Simulation summary

formula  space group  method  result
Na₂PbUO₆  R3  r²SCAN  electron density-of-states effective mass 2.2 m₀; NC (300 K) 8.4e+19 cm^-3; spacing of the two lowest CBs 0.15 eV; effective mass of a hole (m*h) 1.1 m₀; hole density-of-states effective mass 3.3 m₀; effective density of states at the valence band edge at 300 K 1.5e+20 cm^-3
BaRh₃P₂  C2/m  r²SCAN  ε″ (interband, 3 eV) 9.7; ε″ (interband, 5 eV) 5.9
Cs₂NpO₂Cl₄  C2/m  r2SCAN+U  μ_Np 0.82 Bohr magnetons; μ_O -0.04 Bohr magnetons
La₆YTe₈  Fm-3m  r2SCAN+rVV10  La 5d contribution to N(EF) in states per eV per La atom 0.80; La 4f contribution to N(EF) in states per eV per La atom 0.19; Y 4d contribution to N(EF) in states per eV per Y atom 1.04; Te 5s contribution to N(EF) in states per eV per Te atom 0.002; Te 5p contribution to N(EF) in states per eV per Te atom 0.062